## La2Y2O (lanthanum yttrium oxide) in P4/mmm
r2SCAN+D3(BJ) results
formation energy: -1.27 eV per atom

## Ba4AsCl5 in Immm
DD-r2SCANH results
computed energy gap: 3.35 eV

## intermetallic Fe5Sn in P-3m1
LDA results
D(E) averaged from about 0.2 eV below to about 0.2 eV above EF: 0.809 states/eV per atom
near-EF spin polarization: -31.05 %
largest on-site spin moment: 2.490 Bohr magnetons

## intermetallic LaCu4Pd in F-43m
PBEsol results
formation energy: -0.26 eV per atom